DFT results

| Crystal | System | Theory | Remark | Result |
|---|---|---|---|---|
| gaseous Al(CH3)I2 | 10 Pa diluted in 100 Pa N2 | unimolecular rate theory on CCSD(T)//PBE0-D3(BJ) | the same calculation in ωB97M-V missed its lab check on main-group rates | log10 of an upper bound on the total one-step unimolecular decomposition rate in s⁻¹ (100 °C) -28.4; log10 of an upper bound on the total one-step unimolecular decomposition rate in s⁻¹ (200 °C) -18.8; log10 of an upper bound on the total one-step unimolecular decomposition rate in s⁻¹ (300 °C) -12.7; log10 of an upper bound on the total one-step unimolecular decomposition rate in s⁻¹ (400 °C) -8.5; temperature at which an upper bound on the total one-step unimolecular decomposition rate reaches 0.01 s⁻¹ 680 °C |
| body-centered cubic Nb | interstitial carbon diffusion, path: the lowest for long-range travel | GGA-PBEsol | an unconfirmed saddle; this method missed its lab check | migration volume (positive if pressure raises the barrier) 0.8 Å³ |
| a-InGaO (In:Ga = 1:1) | O atom (bonded to 1 In and 2 Ga; 3.97 Å from the defect) at interstitial H (charge -1; as a hydroxyl; nearest metals In at 2.7 Å, In at 2.7 Å, Ga at 2.9 Å, In at 3.0 Å and In at 3.0 Å) | r2SCAN meta-GGA | not checked against measurements; a learned potential made the glass; metals trap two of the electrons, and in HSE06 such forms are almost never as stable as charge +1; without the cell's charged background, about 0.2 eV higher per unit of positive charge; with the core hole its sign may differ | initial-state O 1s binding-energy shift (relative to its element's mean in the defect-free film) 0.31 eV; initial-state O 1s binding-energy shift (relative to the same atom without the defect) -0.10 eV |
| amorphous In-Ga-Zn oxide (In:Ga:Zn = 2:1:3) | O atom (bonded to 3 In and 1 Zn at 2.00 to 2.46 Å), defect-free, quenched sample 1 | r2SCAN with semicore states | such values missed their lab check; a learned potential made the glass | quadrupole coupling C_Q of ¹⁷O 4.19 MHz |